Computed values

[r²SCAN+rVV10] ordered InP0.5As0.5 (P-4m2): atomic volume = 26.8 Å³/atom